LaYCo [Immm, No. 71], P = 6 GPa by DFT (r2SCAN) → lowest optical phonon at the zone centre (negative if imaginary) 58.43 cm⁻¹
AlCo3Ge2 [P6/mmm, No. 191] by MACE-MPA-0 (machine-learned potential) (remark: without LO-TO splitting) → highest zone-center phonon frequency 333 cm-1
Rb2Ag2HfS4 [C222, No. 21] by DFT-PBEsol → bulk modulus 27 GPa
WMoIrRh [Pmmm, No. 47] by PET-OMat-S (machine-learned potential) → lowest optical phonon at the zone centre (negative if imaginary) 103.7 cm⁻¹
InGa3P3Sb [P3m1], -0.8% biaxial strain in the (11-20) plane by HSEsol+SOC → energy relative to the unstrained cell 1.551 meV/atom, mean in-plane stress, positive in tension -1.358 GPa
Co4Al3Ge [P4/mmm, No. 123], -1% (001) biaxial strain by optB86b-vdW → density of states within about 0.2 eV of the Fermi level 0.500 states/eV per atom, spin polarisation near the Fermi level 24.53 %, largest spin moment on one atom 0.532 μB
YScInGa [F-43m] by r²SCAN+D3(BJ) → density of states within about 0.2 eV of the Fermi level 0.482 states/eV per atom, mean Fermi velocity 4.119 10⁵ m/s
SrPt2GaAl [I-4m2, No. 119] by HSE03 → volume 20.1 Å³/atom
CaCO3 (calcium carbonate) [R32, No. 155] by HSE06+BSE → binding energy of the lowest direct exciton 3.320 eV, energy of the lowest bright exciton 5.656 eV, refractive index at 589 nm with excitons 1.736; vs measured: CaCO3 (calcite): refractive index = 1.658 (at 589 nm, one index of a birefringent crystal)
Hf2As [I4/mmm, No. 139] by DFT-PBEsol (remark: without LO-TO splitting) → highest zone-center phonon frequency 172 cm-1
A15 Cr3Ge by SevenNet-l3i5 (machine-learned potential) → formation energy -0.20 eV/atom
SnGeSi2O8 [P2/m, No. 10] by PET-OMAD-S (machine-learned potential) → volume 9.3 Å³/atom
IrRhAl2 [Cmme, No. 67] by HSE12+SOC → calculated band gap 0.00 eV
LaPtIn3 [I4mm, No. 107] by MACE-MPA-0 (machine-learned potential) → elastic constant C44 24.63 GPa, Poisson's ratio (Hill average) 0.362, longitudinal speed of sound in a polycrystal 3.298 km/s, transverse speed of sound in a polycrystal 1.533 km/s, elastic Debye temperature 175.3 K
Mg2Sc2N2SO [I4/mmm, No. 139] by DFT-PBEsol → formation energy -1.84 eV/atom
Ga3AlPAs3 [R3m, No. 160] by GFN1-xTB (tight binding) (remark: without LO-TO splitting) → highest zone-center phonon frequency 341 cm-1